First-principles data

* clean (110)-oriented RuAl surface, Cr atom (bonded to 6 C, and to 2 Al of the surface) of intact adsorbed Cr(CO)6, coverage 1.00 per nm²: RPBE ΔSCF on r²SCAN+rVV10 geometries (remark: not checked against measurements; at best metastable, as a reacted form is lower; less sure for a transition metal in a compound) ΔE_B(Cr 2p3/2) relative to Cr bound to 6 C in Cr(CO)₆(g), with the adsorbate-free work function φ added to the Fermi-referenced E_B -2.97 eV
* amorphous InGaZnO4 of low density (4.75 g/cm³), O atom (neighbours Ga at 1.85 Å (which has 4 O), Zn at 1.96 Å (4 O), In at 2.04 Å (5 O)), defect-free, quenched sample 4: HSE06 ΔSCF on r²SCAN geometries (remark: not checked against measurements; a learned potential made the glass) O 1s BE shift vs. mean O BE of the defect-free film -0.49 eV
* gas-phase reaction PCl3 + NH3 → PCl2(NH2) + HCl: r²SCAN-D4//PBE0-D3(BJ) (remark: not checked against measurements) ΔH_298K for the reaction 2.1 kJ/mol
* benzotriazole adsorbed on bare C54-TiSi2(001), coverage 0.64 per nm², intact: r²SCAN+rVV10 (remark: the thin slab distorts; the surface is metastable, as it has a lower form) deformation energy of the surface 0.20 eV, distortion energy of the adsorbate, E_dist,ads 1.28 eV, ΔE_int of the deformed adsorbate and slab -3.82 eV, nonlocal dispersion contribution to the adsorption energy -0.54 eV
* zinc-blende indium(III) phosphide (F4̄3m), cadmium-for-indium substitution (CdIn), charge -1, no free-carrier scattering, 1e20 defects/cm³: HSE06 (partly with r²SCAN force constants) + T-matrix and Boltzmann transport (remark: the same calculation in r2SCAN missed its lab check on dopants that give free carriers; the defect's scattering is probably a little low) 200 K lattice thermal conductivity 75.0 W/mK, 400 K lattice thermal conductivity 36.6 W/mK, 600 K lattice thermal conductivity 23.1 W/mK
* CsCl-type RhAl(110) with one N adatom per surface cell, 100 Å² surface cell: PBEsol + Boltzmann transport (remark: the same calculation in r2SCAN missed its lab check on pure metals; a wider cell would probably scatter more) diffuse scattering fraction 1 - p (0 for specular scattering) 0.290, dρ/d(1/t) per surface in the thick-film limit, averaged over transport directions 8.04 μΩ cm nm, resistivity increase due to surface scattering times film thickness, per surface, for thick films carrying current along [001] 7.84 μΩ cm nm, resistivity increase due to surface scattering times film thickness, per surface, for thick films carrying current along [11̄0] 8.19 μΩ cm nm, cross section for diffuse scattering per defect 18.9 Å², rise in ρd above the clean-surface value, normalised to one defect per nm² 5.23 μΩ cm nm
* clean β-Si₃N₄(0001) surface, N atom (bonded to 3 H, and to Si of the surface; donating 2 H bonds to N) of intact adsorbed NH3, coverage 0.67 per nm²: r²SCAN ΔSCF on r²SCAN+rVV10 geometries (remark: not checked against measurements; the surface is metastable, as it has a lower form) ΔE_B(N 1s) relative to N bound to 3 H in NH₃(g) 0.82 eV, initial-state term of ΔE_B(N 1s) relative to N attached to 3 H in NH₃ gas 3.10 eV, final-state relaxation contribution to the N 1s chemical shift from nitrogen bonded to 3 hydrogen atoms in the free NH₃ molecule -2.28 eV
* amorphous SiO₂ with 4.1 OH/nm², reaction O-H* + SiMe3Cl → O-SiMe3* + HCl (SiMe3Cl = chlorotrimethylsilane), 1.45 nm² cell: ωB97M-V//r²SCAN+rVV10 (remark: not checked against measurements; one patch of a glass that a learned potential made; the slab has a lower form) ΔE, separated reactants → adsorbed products -0.61 eV, reaction energy to the fully separated products, referenced to the separated reactants -0.34 eV, energy cost of desorbing the volatile by-product 0.28 eV